Computed values

Sb2SnTe3Se2 in P1, no. 1 | DFT (r2SCAN) (remark: doubtful: it includes the strain energy of another functional's geometry) | alloy formation enthalpy from the P1 parent compounds Sb2SnSe5 and Sb2SnTe5: -9.183 meV/atom